First-principles data

| compound | symmetry | system | method | result |
|---|---|---|---|---|
| monoclinic CsCrSnS₄ | No. 6 | - | r²SCAN+rVV10 | unsigned quadrupole coupling constant (QCC) of Cr 1.96 MHz; highest Cr NQR frequency 1.00 MHz; electric field gradient (EFG) V_zz at tin nuclei -3.18 ×10²¹ V/m²; Sn quadrupolar asymmetry parameter η_Q 0.33 |
| orthorhombic Pd₂Au₅Ga | No. 55 | - | r2SCAN | L* (CIELAB colour) 80; a* coordinate in CIELAB color space 1; b* coordinate in CIELAB colour space 6; CIELAB chroma 6 |
| monoclinic ErPtF₇ | No. 14 | - | r2SCAN | m_h* (13° from a*) 4.8 m_e; hole eff. mass (b direction) 9.2 m_e; m_h* (13° from c) 12 m_e |
| Fe2Ni | P-3m1 | - | r2SCAN | on-site magnetic moment m_Fe 2.92 μB; on-site magnetic moment m_Ni 0.80 μB |
| tetragonal RuRh₃Ga₄ | No. 123 | - | r2SCAN | shear modulus μ 95.8 GPa; Young's modulus 250 GPa; Poisson's ratio 0.31; calculated density 10.6 g cm⁻³; bulk modulus under hydrostatic loading 216 GPa; universal elastic anisotropy index 0.00 |
| orthorhombic TiCuAu₄ | No. 47 | - | r2SCAN | n(Ti 3d) per atom summed over filled states 2.9; band center ε_3d − E_F of occupied Ti states -2.14 eV; n(Cu 3d) per atom summed over filled states 9.8; band center ε_3d − E_F of occupied Cu states -2.32 eV; n(Au 5d) per atom summed over filled states 9.7; band center ε_5d − E_F of occupied Au states -4.81 eV |
| Sr2Mn(OH)6 | P21/c | - | r²SCAN+U | hole eff. mass (b direction) 11 m_e; a-axis hole effective mass 45 m_e |
| Sr2Zn(SeO3)3 | P-1 | - | r2SCAN | hull distance 0.0 meV per atom; cohesive energy E_c 4.32 eV/atom; calculated density 4.55 g cm⁻³ |
| C20H14I2N4O2 | P-1 | - | r²SCAN+rVV10 | n(C 2p) per atom summed over filled states 2.7; band center ε_2p − E_VBM of occupied C states -4.98 eV; n(H 1s) per atom summed over filled states 0.7; band center ε_1s − E_VBM of occupied H states -6.27 eV; n(O 2p) per atom summed over filled states 4.7; band center ε_2p − E_VBM of occupied O states -3.33 eV |
| Ba3Pd2Ga2 | Immm | - | r2SCAN | unsigned quadrupole coupling constant (QCC) of Ga 13.7 MHz; highest Ga NQR frequency 7.28 MHz |
| BaCu3 | Pmmn | - | r2SCAN | elastic modulus c11 115 GPa; elastic modulus c12 35.3 GPa; elastic modulus c13 20.4 GPa; elastic modulus c22 69.8 GPa; elastic modulus c23 40.6 GPa; elastic modulus c33 79.3 GPa |
| tetragonal Ba₂RhSbN | No. 123 | 121Sb Mössbauer resonance | r²SCAN+rVV10 | Sb Mössbauer isomer shift with respect to InSb -0.08 mm/s; Sb quadrupole coupling constant -17.76 mm/s; electric field gradient (EFG) V_zz at antimony nuclei 40.5 ×10²¹ V/m²; Sb quadrupolar asymmetry parameter η_Q 0.00 |